Calculated properties

At the r2SCAN ΔSCF on r2SCAN+rVV10 geometries level, an N atom (bonded to 3 C, and to Ti of the surface) of intact adsorbed NEt3 on pristine TiN (100) facet (coverage 0.86 × 10¹⁴ cm⁻²) (remark: not checked against measurements) shows an initial-state part of the N 1s shift (relative to N bonded to 3 C in gaseous NEt3, after adding the adsorbate-free surface's work function) of 1.46 eV.